Calculated properties

Q: What does r2SCAN meta-GGA give for Cs2SnI3Cl3 (space group R3m)?
A: The formation energy from the elements is -1.41 eV/atom.

Q: What does r2SCAN meta-GGA give for Eu2ZrNb2O10 (space group C2/c)?
A: The ρ is 6.56 g/cm3, the energy above the convex hull of competing phases is 18 meV/atom and the E_coh per atom is 6.68 eV/atom.